We ran r²SCAN+rVV10 on CdPdCl$_{6}$ in C2 and found that its density ρ is 3.63 g/cc, its E$_{compound}$ − E$_{competing}$ phases is -27 meV atom⁻¹ and its cohesive energy of the solid is 2.63 eV atom⁻¹.